First-principles data

According to DFT (r2SCAN), indium-site lead (PbIn) (site 4 of 5) in In₅N₂P₃ (Cm, #8) (sublattice concentration 1/15) has a substitution energy of 1.35 eV. According to rev-vdW-DF2, Mo2ReS6 (Cm) has a volume of 17.6 Å³ per atom.